DFT results

Calculations on arsenopyrite-type iridium dinitride with LDA yield a calculated direct band gap of 0.990 eV.
Calculations on caesium silver indium chloride double perovskite with LDA yield a calculated direct band gap of 0.642 eV.